Simulation summary

At the transition-state theory on HSE06-D3(BJ)//r²SCAN+rVV10 level, TaCl5 adsorbed on a full inhibitor layer of (dimethylamino)trimethylsilane (bound by SiMe3(NMe2) + H* → SiC3H9* + C2H7N; 0.7 per nm²) on methyl-terminated amorphous SiO2 with residual OH (2.8 Si-CH3 and 1.4 OH per nm²), a model of SiOCH (1.45 nm² cell) (remark: not checked against measurements; one patch of a glass that a learned potential made; the slab may have a lower form; with estimated vibrations) shows a log10 of the molecular desorption rate constant in s⁻¹ at 250 °C of 11.1, a log10 of the molecular desorption rate constant in s⁻¹ at 400 °C of 12.3 and a log10 of the molecular desorption rate constant in s⁻¹ at 550 °C of 13.1.

According to r2SCAN meta-GGA, In_Co in FeSi-type CoSi (remark: not checked against measurements) has a minimum principal component of the elastic dipole tensor (positive = expansive) of 20.1 eV, an intermediate eigenvalue of the elastic dipole tensor (positive for lattice expansion) of 20.1 eV and a largest principal value of the elastic dipole tensor (positive for lattice expansion) of 25.5 eV.

According to PBE0-D3(BJ)//ωB97X-D3(BJ), the gas-phase dissociative electron attachment e⁻ + SiMe2(nPr) → SiMe2 + nPr⁻ (remark: not checked against measurements) has an E_th (thermochemical, 0 K) of 2.83 eV.

At the DD-PBE0 level, interstitial oxygen in amorphous indium gallium oxide (In:Ga = 2:1) (at a site where it rests at charge 0 as a peroxide ion, with O bonded to In at 2.26 Å, In at 2.35 Å, and O bonded to Ga at 1.93 Å, In at 2.21 Å, In at 2.40 Å) (remark: a learned potential made the glass; not checked against measurements, and a related check on crystals missed; a single hole may be bound too weakly; one site in one model; includes a lasting rearrangement of the glass) shows an effective correlation energy U_eff of -0.27 eV.

At the RPBE + transition-state theory with a kT/h prefactor level, a gallium dangling bond back-bonded to three nitrogen atoms near the interface of Si3N4 on polar Al0.25Ga0.75N faces (0.6 Å into the Al0.25Ga0.75N from interface 1, the metal face, (0001), of Al0.25Ga0.75N against Si3N4, total charge 0, reaction: Ga-H + H′2 → Ga-H′ + HH′) (remark: one path at one site in one model; the bonds that change differ from those named; not checked against measurements) shows a log10(k_f/s⁻¹) with zero-point energy correction at 125 °C of -0.4, a log10(k_f/s⁻¹) with zero-point energy correction at 400 °C of 5.3, a log10(k_rev/s⁻¹) with zero-point energy correction at 125 °C of -0.4 and a log10(k_rev/s⁻¹) with zero-point energy correction at 400 °C of 5.3.

According to LAK ΔSCF on r²SCAN geometries, the nearest metal to an H on metal at interstitial H (charge -1) in low-density a-InGaZnO4 (ρ = 4.75 g/cm³) (remark: not checked against measurements; a learned potential made the glass; without the cell's charged background, about 0.2 eV higher per unit of positive charge; some sites aren't minima in HSE06; some sites include a lasting rearrangement of the glass; most sites probably have a lower form) has a lower end of the range of In 3d binding-energy shifts ΔE_b at 10 In sites (zero at the In mean of the film without defects) of -0.59 eV, an In 3d BE shift vs. the defect-free film's In mean (highest of 10 sites occupied by In) of 0.56 eV, an In 3d core-level binding energy shift relative to the In average in the defect-free film, averaged over the 6 sites bonded to 4 O and 1 H of -0.20 eV and an In 3d core-level binding energy shift relative to the In average in the defect-free film, averaged over the 3 sites bonded to 5 O and 1 H of -0.10 eV.

According to HSE06 hybrid DFT, substitutional N on the O site in amorphous In-Ga-O (In:Ga = 1:1) (mean over 3 sites with 2 In + 1 Ga around the replaced O) (remark: a learned potential made the glass; not checked against measurements, and a related check on crystals missed) has a transition level (+1/-1) above E_v of 1.64 eV.

According to B2GP-PLYP-D3(BJ)//ωB97X-D3(BJ), the gas-phase ion-pair formation e⁻ + Sn(O)Me2 → SnMe2⁺ + O⁻ + e⁻ (remark: not checked against measurements) has an E_th (thermochemical, 0 K) of 9.95 eV.

According to DFT (PBEsol), Pt_Rh in Rh [Fm-3m] (remark: this method missed its lab check) has a defect relaxation volume of 1.5 Å³, a rate of change of formation energy with (111) in-plane biaxial tensile strain of -40 meV/% and a strain derivative of the defect formation energy under uniaxial tension along [100] of -11 meV/%.

At the r²SCAN on r²SCAN+rVV10 geometries level, a surface Si atom (bonded to Cl and 2 Si, and to Cl of the adsorbate; 1.6 Å below the adsorbate-free surface's top heavy atom) beside reacted Cl2 (split into 2 × Cl (on Si)) on Si(100)-(2×1) with the dangling bond of every dimer atom saturated by one Cl (coverage 0.85 per nm²) (remark: other products may be lower) shows a ground-state partial charge on Si from Bader analysis of 1.33 e and a final-state partial charge on Si from Bader analysis, including the charge of the core hole of 0.41 e.

According to r²SCAN+rVV10 with HSE06 band edges, N_Se in 2H-MoSe2 [P6_3/mmc] (with the pure elements as reservoirs) (remark: not checked against measurements) has a defect formation energy at mid-gap of 1.31 eV and a thermodynamically stable charge state at E_F = E_VBM + E_g/2 of -1 e.

According to B3LYP-D4/C-PCM, the intermediate in the aqueous oxidation of the Si-C bond of Si(OH)3-CH3 (a cluster model of a low-k organosilicate) by HO2⁻ (3 further explicit waters, etchant at 1 mol/L, multistep oxidation; at this point: adduct) has a Si–C distance to the leaving group of 1.885 Å.

At the r²SCAN+rVV10 on rescaled rev-vdW-DF2 geometries level, subsurface interstitial B under the ferromagnetic Co(0001) surface (2.1 B atoms/nm², most stable site 2.15 to 4.3 Å deep) (remark: the same calculation in rev-vdW-DF2 missed its lab check on pure metals) shows a ΔE_abs for BH3(g) → B(abs) + 3/2 H2(g) (negative if exothermic) of -0.07 eV and an energy relative to the adsorbed state B* of -0.02 eV.

At the PBEsol + a Boltzmann size-effect model level, delta-Al3Pd2 [P-3m1] (averaged over orientations, single crystal with fully diffuse surfaces) (remark: not checked against measurements; its bulk resistivity comes from a calculation that missed its lab check) shows a ρ(295 K) of a square wire, w = h = 5 nm of 35.6 micro-ohm cm, a ρ(295 K) of a square wire, w = h = 10 nm of 21.1 micro-ohm cm, a ρ(295 K) of a square wire, w = h = 20 nm of 13.7 micro-ohm cm and a ρ(295 K) of a square wire, w = h = 50 nm of 9.13 micro-ohm cm.

At the transition-state theory on rev-vdW-DF2//r²SCAN+rVV10 level, tetrakis(dimethylamido)hafnium adsorbed on a full inhibitor layer of pyrrole (bound by pyrrole + OH* → C4H4N* + H2O; 3.3 per nm²) on amorphous HfO2 surface with an OH density of 6.7 nm⁻² (1.19 nm² cell, gas at 10 Pa) (remark: not checked against measurements; one patch of a glass that a learned potential made; with estimated vibrations) shows a log10 θ_mol,eq (fractional, non-reactive) at 250 °C of -8.0.

At the r²SCAN on HSE06 geometries level, N on O's site next to a vacancy of O in β-Ga2O3 [C2/m] (charge 0, spin 1/2, on the O site with 3 Ga at a mean 1.91 Å and the O site with 4 Ga at a mean 2.01 Å, about Cs symmetry, nucleus: N with 4 Ga at 1.91 to 1.98 Å, part of the defect, 4.16 Å from the atom with the most spin) (remark: this charge is never the stable one) shows a ¹⁴N quadrupole coupling constant e²qQ/h of 1.36 MHz and a ∫(ρ↑ − ρ↓) dV over the atom's Voronoi cell of 0.031 electrons.

At the CCSD(T)//ωB97M-V level, the gas-phase reaction TeI2 + NH3 → TeI(NH2) + HI (remark: not checked against measurements; the saddle lies below the separated products; the barrier from the reactants' complex may be much higher) shows a single-step enthalpy barrier at 298 K from separated reactants of 70.8 kJ/mol.

At the PBEsol ΔSCF on r²SCAN+rVV10 geometries level, a surface Ta atom (bonded to 5 N, and to N of the adsorbate; 0.4 Å below the adsorbate-free surface's top heavy atom; one of 2 alike) beside intact adsorbed HfCp(NMe2)3 on distorted cubic TaN(100) without adsorbates (coverage 0.65 per nm²) (remark: its lab check passed, but had no case like this; the thin slab distorts; the surface is metastable, as it has a lower form; the slab is probably too thin, so it may be 0.4 eV off; its calibration, in a metal, may not carry over; a bond of the surface opens) shows an E_B(Ta 4f7/2) (E_F = 0, calibrated to one experimental line) of 23.65 eV.

According to r²SCAN+rVV10, Au single atom on defective free-standing 1H-MoS2 monolayer with a seven-atom vacancy (1 Mo + its 6 S neighbours) (where it lands) (remark: this method missed its lab check) has an atom-to-midplane distance of the sheet of 0.01 Å.

At the ωB97M-V/SMD//B3LYP-D4 with no outer waters level, the aqueous conversion of [SiO2F(OH)]²⁻ (tetrahedral, singlet) to [SiF(OH)5]²⁻ (octahedral, singlet) (balanced by liquid water) (remark: not checked against measurements) shows a Gibbs energy change under standard-state conditions at 25 °C of 26.3 kJ/mol.

At the r²SCAN+rVV10 level, a (001) superlattice of rock-salt MgO and BeO (3 and 1 cation planes in turn, stress-free, space group P21) (remark: not checked against measurements; functionals give different space groups) shows a fractional contribution of oxygen to the valence band edge of 0.97, a fraction of O character at the bottom of the conduction band of 0.49, a fraction of Mg character at the bottom of the conduction band of 0.31 and a fraction of Be character at the bottom of the conduction band of 0.20.

According to r2SCAN meta-GGA, gadolinium-doped wurtzite GaN (16.7% of cation sites) ((0001) film at 0% biaxial strain, one quasi-random Ga40Gd8N48 cell, lowest unconstrained path found for polarization reversal in 48 formula units) (remark: not checked against measurements) has an energy barrier to polarisation reversal, ΔE_b of 87.9 meV per formula unit.

According to transition-state theory on r²SCAN+rVV10, the reaction [C8H17S]* + HfCp(NMe2)3 → NMe2* + [C8H17S]Hf(C5H5)(NMe2)2 (HfCp(NMe2)3 = (cyclopentadienyl)tris(dimethylamido)hafnium) at a full inhibitor layer of 1-octanethiol (bound by OctSH → C8H17S* + ½ H2; 6.1 per nm²), less one molecule per cell, on clean copper (111) surface (1.48 nm² cell, gas at 10 Pa) (remark: not checked against measurements; a lower path may exist; from a constrained structure, not a true saddle; with estimated vibrations) has a log10 of the attempt frequency for reaction from the adsorbed state in s⁻¹ at 250 °C of 12.7 and a log10 k_fwd (k_fwd in s⁻¹, adsorbed reactant) at 250 °C of -47.4.

At the r²SCAN+rVV10 level, the reaction O-H* + HfCl4 → O-HfCl3* + HCl (first ligand exchange) on Si0.5Ge0.5(100), with OH on each dimer's Si and H on its Ge, on alternate sides of the row (1.22 nm² cell) (remark: not checked against measurements; one random arrangement of the alloy) shows an adsorption energy before reaction (negative if bound) of -1.19 eV, an energy of reaction between isolated reactants and isolated products of -0.38 eV, a reaction energy from separated reactants to adsorbed products, before desorption of -0.83 eV and a product desorption energy of 0.46 eV.